| Formula | Case | Functional | Remark | Result |
|---|---|---|---|---|
| diamond cubic Si | Sn<sub>Si</sub>-Cr<sub>i</sub> associate, charge +1, spin 5/2, about C2v symmetry, nucleus: Si with 4 Si at 2.34 to 2.36 Å, 4.54 Å from the atom with the most spin, mean of 4 alike | DFT-HSE06 | the isotropic part lacks core polarization | smallest-magnitude principal value of the ²⁹Si hyperfine tensor -2.24 MHz; middle principal silicon-29 HFC value by magnitude -2.38 MHz; silicon-29 hyperfine interaction along the principal axis of strongest coupling -2.94 MHz |
| initially unpassivated gold (111) surface with chlorine adsorbed to an areal density of 20.6 atoms/nm² | removal of one surface atom as AuCl(g), 0.87 nm² cell | RPBE//r2SCAN+rVV10 | not checked against measurements; a lower structure may exist; a rebuilt layer, which a real surface needn't reach; an upper bound | E<sub>removal</sub> (easiest site found, any ligands from the surface) 2.23 eV |